DFT results

formula	symmetry	theory	electronic density of states near the Fermi level (within about 0.4 eV) [states/eV per atom]
TiNbWAl5	P4/mmm	WC	0.585
ScZr2Al	P4/mmm, #123	LDA	0.982